Computed values

Q: What does HSE06 give for a neutral missing molybdenum atom (V_Mo) (site 2 of 2) in ZnMoO4 (zinc molybdate) [C2/m] (24-atom supercell)?
A: The average outward breathing displacement of the defect's nearest neighbours is -0.725 Å and the maximum host-atom displacement Δr_max is 1.988 Å.

Q: What does r2SCAN give for a neutral Pt-on-Ta antisite in TaPtAl [F-43m] (24-atom cell)?
A: The average outward breathing displacement of the defect's nearest neighbours is 0.066 Å and the maximum host-atom displacement Δr_max is 0.066 Å.